{"compound": "As3Ge2Mg2P", "space_group": "C2", "method": "perturbation theory (r2SCAN)", "electronic contribution to the dielectric constant as entered in AMSET": 9.6}